Simulation summary

With r2SCAN meta-GGA, we obtain for Ba3Ag3Cd2InGe6 (space group F222) a density of states within about 0.4 eV of the Fermi level of 0.245 states/eV per atom.